Calculated properties

amorphous SiO<sub>2</sub> surface bearing 4.1 OH groups per nm², reaction O-H* + HfI4 → O-HfI3* + HI at a full inhibitor layer of (dimethylamino)trimethylsilane (bound by SiMe3(NMe2) + H* → SiC3H9* + C2H7N; 2.8 per nm²), less one molecule per cell,, 1.45 nm² cell, gas at 10 Pa | transition-state theory on optB88-vdW//r2SCAN+rVV10 (remark: not checked against measurements; one patch of a glass that a learned potential made; the slab has a lower form; with estimated vibrations) | log10 of the net rate per site in s⁻¹ at 150 °C, ignoring competing reactions: 1.7 | log10 of the net rate per site in s⁻¹ at 250 °C, ignoring competing reactions: 1.1 | log10 of the net rate per site in s⁻¹ at 350 °C, ignoring competing reactions: 0.7